Formula & Case & Functional & Remark & Result \\
\hline
gaseous FeI(CO)3 & name: tricarbonyliodoiron & binary-encounter-Bethe (BEB) theory on Hartree-Fock orbitals with an ωB97M-V threshold & not checked against measurements; a ground state's spin is unsure & total electron-impact ionization cross section at 10 eV 0.493 Å²; total electron-impact ionization cross section at 12 eV 1.72 Å² \\
gaseous YH(OEt)2 & name: diethoxohydridoyttrium & binary-encounter-Bethe (BEB) theory on G0W0 levels//ωB97X-D3(BJ) & not checked against measurements & total electron-impact ionization cross section at 10 eV 0.275 Å²; total electron-impact ionization cross section at 12 eV 1.41 Å²; total electron-impact ionization cross section at 15 eV 3.62 Å²; total electron-impact ionization cross section at 20 eV 8.12 Å²; total electron-impact ionization cross section at 30 eV 14.4 Å²; total electron-impact ionization cross section at 50 eV 19.6 Å² \\
gaseous RuI2(CO)3 & name: tricarbonyldiiodoruthenium & binary-encounter-Bethe (BEB) theory on G0W0 levels//ωB97X-D3(BJ) & not checked against measurements & total electron-impact ionization cross section at 10 eV 0.714 Å²; total electron-impact ionization cross section at 12 eV 2.90 Å²; total electron-impact ionization cross section at 15 eV 6.46 Å²; total electron-impact ionization cross section at 20 eV 11.5 Å²; total electron-impact ionization cross section at 30 eV 18.8 Å²; total electron-impact ionization cross section at 50 eV 24.1 Å² \\
gaseous InH2Ph & name: dihydrido(phenyl)indium & binary-encounter-Bethe (BEB) theory on G0W0 levels//ωB97X-D3(BJ) & not checked against measurements & total electron-impact ionization cross section at 10 eV 0.312 Å²; total electron-impact ionization cross section at 12 eV 1.50 Å²; total electron-impact ionization cross section at 15 eV 3.87 Å²; total electron-impact ionization cross section at 20 eV 8.08 Å²; total electron-impact ionization cross section at 30 eV 13.9 Å²; total electron-impact ionization cross section at 50 eV 18.6 Å² \\